{"formula": "Zr₃Ga₂ contact to O-terminated diamond(110)", "xc": "r²SCAN", "interface energy per unit area [J/m2]": -5.19}
{"formula": "NiBi₂ contact to GaN(000-1)", "xc": "r²SCAN", "interface energy per unit area [J/m2]": 1.46}
{"formula": "CoAl contact to CdSe(0001)", "xc": "r²SCAN", "interface energy per unit area [J/m2]": 0.76}
{"formula": "C₄₉-TiSi₂ contact to Si(110), with O segregation", "xc": "r²SCAN", "interface energy per unit area [J/m2]": -0.09}
{"formula": "RhO2 on GaP(110)", "xc": "r²SCAN", "interface energy per unit area [J/m2]": -3.24}
{"formula": "Ni3Sn4 on GaN(000-1)", "xc": "r²SCAN", "interface energy per unit area [J/m2]": 1.40}
{"formula": "VZn3 on 4H-SiC(000-1)", "xc": "r²SCAN", "interface energy per unit area [J/m2]": 1.78}
{"formula": "Hf₂Ga contact to H-terminated diamond(100)", "xc": "r²SCAN", "interface energy per unit area [J/m2]": 1.93}
{"formula": "Co₂Si contact to O-terminated diamond(100)", "xc": "r²SCAN", "interface energy per unit area [J/m2]": -1.70}
{"formula": "Pt2Sn3 on Si(110)", "xc": "r²SCAN", "interface energy per unit area [J/m2]": 0.36}
{"formula": "TiGe₂ contact to 4H-SiC(000-1)", "xc": "r²SCAN", "interface energy per unit area [J/m2]": 1.30}
{"formula": "AuGa₂ contact to β-Ga₂O₃(100)", "xc": "r²SCAN", "interface energy per unit area [J/m2]": 1.28}
{"formula": "Rh₂Sn contact to GaAs(100)", "xc": "r²SCAN", "interface energy per unit area [J/m2]": 0.58}
{"formula": "ZrZn₂ contact to Ge(111)", "xc": "r²SCAN", "interface energy per unit area [J/m2]": 0.27}
{"formula": "Rh₂Si contact to c-BN(001)", "xc": "r²SCAN", "interface energy per unit area [J/m2]": 3.96}
{"formula": "NiGe contact to 3C-SiC(110)", "xc": "r²SCAN", "interface energy per unit area [J/m2]": 2.38}
{"formula": "TiSi contact to ZnO(10-10)", "xc": "r²SCAN", "interface energy per unit area [J/m2]": 0.46}
{"formula": "Nb3Sn on InP(110)", "xc": "r²SCAN", "interface energy per unit area [J/m2]": 0.09}
{"formula": "WSi₂ contact to Si(111), with B segregation", "xc": "r²SCAN", "interface energy per unit area [J/m2]": 1.72}
{"formula": "YIr contact to GaN(0001)", "xc": "r²SCAN", "interface energy per unit area [J/m2]": 0.85}
{"formula": "RhSi on GaN(000-1)", "xc": "r²SCAN", "interface energy per unit area [J/m2]": 1.15}
{"formula": "ZrIr₃ contact to AlSb(110)", "xc": "r²SCAN", "interface energy per unit area [J/m2]": 0.51}
{"formula": "AuCu contact to 6H-SiC(0001)", "xc": "r²SCAN", "interface energy per unit area [J/m2]": 1.66}
{"formula": "Sc₅Si₃ contact to Si(100), with Zr segregation", "xc": "r²SCAN", "interface energy per unit area [J/m2]": 0.59}
{"formula": "TiAl3 on AlGaN2(000-1)", "xc": "r²SCAN", "interface energy per unit area [J/m2]": 0.05}
{"formula": "ZrZn₂ contact to ZnO(0001)", "xc": "r²SCAN", "interface energy per unit area [J/m2]": -1.78}
{"formula": "Hf₅Si₃ contact to AlN(000-1)", "xc": "r²SCAN", "interface energy per unit area [J/m2]": 2.08}
{"formula": "Rh₂Si contact to InAlP₂(001)", "xc": "r²SCAN", "interface energy per unit area [J/m2]": 0.94}
{"formula": "Hf contact to ZnTe(110)", "xc": "r²SCAN", "interface energy per unit area [J/m2]": 0.44}
{"formula": "ErSi contact to c-BN(110)", "xc": "r²SCAN", "interface energy per unit area [J/m2]": 2.69}
{"formula": "Mg₅Ga₂ contact to β-Ga₂O₃(001)", "xc": "r²SCAN", "interface energy per unit area [J/m2]": -1.80}
{"formula": "ZrH contact to ZnO(10-10)", "xc": "r²SCAN", "interface energy per unit area [J/m2]": -4.34}